- SnGe2S3Se3 (P31m): PBE+D3(BJ) calculated lowest direct band-gap energy E_dir 0.685 eV
- Cd2SnO4, (010) film, about 10 Å thick, with Mg for the outermost Cd: GGA-PBEsol calculated lowest direct band-gap energy E_dir 1.364 eV
- ilmenite-type MgSnO₃ (R-3), (0001) surface plane, 18.8 Å thick: GGA-PBEsol calculated lowest direct band-gap energy E_dir 2.956 eV
- thortveitite-type Mg₂As₂O₇ (C2/m), (110) surface plane, 5.2 Å thick: HSE06@PBE (remark: doubtful: differences from other cells or methods may come from unequal k-meshes, smearings or other settings) calculated lowest direct band-gap energy E_dir 5.030 eV